Ba10SrCa6 in C2/m | r2SCAN | density: 2.84 g/cm³
NiInZrS3 in P21/m | r2SCAN | shortest Ni–S bond length: 2.25 Å | shortest Zr–S bond length: 2.52 Å | shortest In–S bond length: 3.07 Å